DFT results

Formula  Symmetry  Functional  Density of states within about 0.2 eV of the Fermi level [states/eV per atom]
SnAuAgIn  P42/mmc  DFT (PBEsol)  0.391